| crystal | space group | theory | real part of the dielectric constant at a wavelength of 633 nm | imaginary part of the dielectric function at 633 nm |
|---|---|---|---|---|
| YMg3Zn8 | P3m1 | DFT-r2SCAN | -15 | 31 |
| Ti4Ge2CO | P-3m1 | DFT-r2SCAN | -1.4 | 19 |
| NbPtGa | P-6m2 | DFT-r2SCAN | 7.1 | 22 |
| Ni<sub>5</sub>GeP<sub>2</sub> | Immm | DFT-r2SCAN | -3.4 | 15 |
| Mg<sub>14</sub>HfZn | P-6m2 | DFT-r2SCAN | -24 | 18 |
| ScHf<sub>2</sub>Zn<sub>3</sub> | P4/mmm | DFT-r2SCAN | 3.7 | 23 |
| CuAu8Zn2 | C2/m | DFT-r2SCAN | -14 | 4.8 |
| Sc<sub>5</sub>Ge<sub>3</sub>S | P6<sub>3</sub>/mcm | DFT-r2SCAN | 9.2 | 19 |
| ScMgZr<sub>2</sub> | P4/mmm | DFT-r2SCAN | -2.0 | 24 |
| Sc4NiRu2Sn | R-3m | DFT-r2SCAN | 1.8 | 11 |
| Mg<sub>6</sub>Pt<sub>5</sub> | Cmmm | DFT-r2SCAN | -9.6 | 13 |
| SrPd<sub>3</sub>Ga<sub>5</sub> | Cmcm | DFT-r2SCAN | -9.1 | 15 |
| Y<sub>2</sub>PtAu | Fm-3m | DFT-r2SCAN | -3.3 | 4.9 |
| NbRh<sub>5</sub>Si | P4/mmm | DFT-r2SCAN | 10 | 26 |
| SrCa<sub>2</sub>Ir | Pnma | DFT-r2SCAN | -2.9 | 13 |
| full-Heusler Co<sub>2</sub>VGa | - | DFT-r2SCAN | 38 | 54 |